| Compound | Case | Functional | Remark | Result |
|---|---|---|---|---|
| a free-standing (111) film of 5 cation layers cut from polar orthorhombic (Pca21) HfO2 | polar axis c, with 1 × (O replaced by 2 F) on each face per 45 Å² cell | r2SCAN+rVV10 | not checked against measurements | polar displacement in the film's middle as a share of the bulk's (along the bulk's direction) 72 %; polar displacement of the cations relative to the anions in the film's middle (in-plane magnitude) 0.210 Å; polar displacement of the cations relative to the anions in the film's middle (toward the positive face) 0.064 Å |
| gas-phase ligand-exchange reaction MoO2Cl2 + Si2H6 → MoH(O)2Cl + SiH3SiH2Cl | - | transition-state theory with Eckart tunneling on PBE0-D3(BJ)//ωB97X-D3(BJ) | not checked against measurements | log10 of the rate constant in cm³ molecule⁻¹ s⁻¹ (100 °C, high-pressure limit) -28.5; log10 of the rate constant in cm³ molecule⁻¹ s⁻¹ (200 °C, high-pressure limit) -25.5; log10 of the rate constant in cm³ molecule⁻¹ s⁻¹ (300 °C, high-pressure limit) -23.6; log10 of the rate constant in cm³ molecule⁻¹ s⁻¹ (400 °C, high-pressure limit) -22.1 |
| Al in place of one Ir atom 2.3 Å below the Al/Ir-terminated IrAl(110) surface | - | rev-vdW-DF2 | - | height of Al above the clean surface's top atoms -1.96 Å; displacement of Al from the lattice site 0.38 Å; distance from Al to the nearest Ir 2.62 Å; distance from Al to the nearest Al 2.70 Å; Bader charge of Al 1.47 e; largest displacement of a host atom 0.30 Å |
| adsorbed Cl on the (2×1)-reconstructed Si(100) surface with each dimer atom capped by one F | areal density of adsorbates: 0.85 nm⁻² | rev-vdW-DF2//r2SCAN+rVV10 | not checked against measurements; a bond of the surface opens | adsorption energy (negative if bound) -2.43 eV; adsorption energy (against half a free Cl2 molecule) -1.02 eV |